Computed values

ordered In₀.₃₇₅Ga₀.₆₂₅As in P1, neutral missing indium atom (v_In) (site 3 of 3), pure-element reservoirs, 32-atom supercell by PET-OMat-S (machine-learned potential) → formation energy 2.81 eV